Simulation summary

HSE06 hybrid DFT run on Sr3SiO in Pnma, (100) surface, 3.5 Å film finished: electron affinity = 2.2 eV
rVV10 run on In2Sb4Se4Te5 in Cm, 2D sheet, 2 monolayers (remark: doubtful) finished: electron affinity = 5.1 eV
r2SCAN+rVV10 run on ordered PbSe0.4Te0.6 in Immm, (100) facet, 6.7-Å-thick slab (remark: doubtful: the cells may differ in a second way, such as a distortion that only some of them made, so their differences needn't come from the stated change) finished: electron affinity = 4.2 eV
HSE06 hybrid DFT run on Sn5GeSe6 in C2/m, (010) facet, 12.5-Å-thick slab finished: electron affinity = 3.7 eV
GGA-PBEsol run on barium palladium oxide (BaPdO3) in P63mc, (10-10) facet, 19.6-Å-thick slab finished: electron affinity = 2.4 eV
GGA-PBEsol run on potassium copper sulfide (KCuS) in Pnma, (001) facet, 15.5-Å-thick slab finished: electron affinity = 2.5 eV
PBEsol+D3 run on cadmium mercury sulfide (Cd2HgS3) in Cmc21, (100) facet, 12.4-Å-thick slab finished: electron affinity = 4.5 eV
r2SCAN meta-GGA run on ordered PbS0.25Se0.5Te0.25 in P4/mmm, (110) facet, 15.4-Å-thick slab finished: electron affinity = 3.7 eV
HSEsol run on AsO2, 2D sheet finished: electron affinity = 4.5 eV
r2SCAN+D3(BJ) run on Bi2Se2Te in R3m, 2D sheet, layer number N = 1 (remark: doubtful) finished: electron affinity = 4.4 eV
r2SCAN meta-GGA run on ordered W0.5Mo0.5S0.5Se1.5, 2D sheet (remark: doubtful) finished: electron affinity = 4.1 eV
HLE16 run on SrPb2F6 in Immm, (001) surface, 18.6 Å film finished: electron affinity = 2.0 eV
HSE06 hybrid DFT run on NbCuTe2 in P21/m, (010) surface, 5.7 Å film finished: electron affinity = 4.2 eV
HSE06+D3 run on scandium iodide (ScI3) in R-3, 2D sheet, 3 monolayers finished: electron affinity = 3.7 eV
r2SCAN meta-GGA run on VAlF5 in Immm, (001) surface, 7.6 Å film finished: electron affinity = 4.4 eV
GGA-PBEsol run on sodium scandium sulfide (NaScS2) in R-3m, (11-20) facet, 7.4-Å-thick slab finished: electron affinity = 3.2 eV
HSE06 hybrid DFT run on strontium oxide (SrO2) in Cmcm, (100) facet, 10.3-Å-thick slab finished: electron affinity = 1.1 eV
PBEsol+D3(BJ) run on ordered Cd0.6Zn0.4S0.4Se0.6 in R3m, (11-20) facet, 4.1-Å-thick slab finished: electron affinity = 3.6 eV
vdW-DF-C09 run on strontium cobalt germanide (SrCo4Ge6), (001)-oriented film, roughly 8 angstroms thick, using the ordered phase's crystallographic axes, outermost germanium atoms replaced by silicon finished: electron affinity = 4.0 eV
SG4 run on Cs2CaClI3 in Immm, (010) facet, 12.1-Å-thick slab finished: electron affinity = 1.5 eV
GGA-PBEsol run on SnGe4Se4Te in R3m, (11-20) surface, 4.0 Å film finished: electron affinity = 4.0 eV
r2SCAN meta-GGA run on GaAlS2Se in Cm, (010) facet, 7.5-Å-thick slab finished: electron affinity = 3.8 eV
r2SCAN+D3(BJ)-ATM run on rubidium thallium sulfide (RbTlS) in P3m1, (11-20) facet, 6.4-Å-thick slab finished: electron affinity = 2.1 eV
r2SCAN+D4 run on 12H-CdI2 in P-3m1, 2D sheet, layer number N = 1 finished: electron affinity = 3.7 eV